DFT results

Crystal  System  Functional  Remark  Infrared intensity (per cell, field normal to the surface) [km/mol]
hydroxylated (101) face of α-cristobalite SiO$_{2}$ with 4.9 OH nm⁻² present as single silanols  band of the Si-O stretch of O bonded to Hf and Si (mixed with the Hf-O stretch of O bonded to Hf and Si; one mode per cell) at the reacting site after the step O-HfI3* + H2O → O-HfI2(OH)* + HI (earlier: HfI4 binds at O-H and loses I as HI), cell area 1.6 nm²  r2SCAN+rVV10  not checked against measurements; the product may have lower forms  400